| Formula | Case | Theory | Remark | Highest filled level relative to the wurtzite film's (aligned at the anions) [eV] | Lowest empty level relative to the wurtzite film's (aligned at the anions) [eV] |
|---|---|---|---|---|---|
| AlN:Zn,Si (16.7 and 16.7 cat%, respectively), layered hexagonal structure with the layers fixed flat | clamped to the wurtzite phase's (0001) plane at -2% biaxial strain, one quasi-random Al32Zn8Si8N48 cell | HSE06 on r2SCAN+rVV10 geometries | not checked against measurements | 0.17 | -0.31 |
| AlN:Mg,Ti (8.33 and 8.33 cat%, respectively), layered hexagonal structure with the layers fixed flat | clamped to the wurtzite phase's (0001) plane at -1% biaxial strain, one quasi-random Al40Mg4Ti4N48 cell | HSE06 on r2SCAN+rVV10 geometries | not checked against measurements | 1.26 | 0.24 |
| AlN:Zn,Zr (16.7 and 16.7 cat%, respectively), layered hexagonal structure with the layers fixed flat | clamped to the wurtzite phase's (0001) plane at +3% biaxial strain, one quasi-random Al32Zn8Zr8N48 cell | HSE06 on r2SCAN+rVV10 geometries | not checked against measurements | 0.72 | -0.48 |
| layered hexagonal AlN with Hf donors on 6.25% of the cation sublattice and compensating metal-site vacancies on 2.08% of it, flat layers imposed | clamped to the wurtzite phase's (0001) plane at +3% biaxial strain, one quasi-random Al44Hf3N48 cell | HSE06 on r2SCAN+rVV10 geometries | not checked against measurements | 0.15 | 0.42 |
| GaN, layered hexagonal, buckling suppressed by constraint, In dopant on 16.7% of cation sites | clamped to the wurtzite phase's (0001) plane at -2% biaxial strain, one quasi-random Ga40In8N48 cell | HSE06 on r2SCAN+rVV10 geometries | not checked against measurements | -0.25 | -0.21 |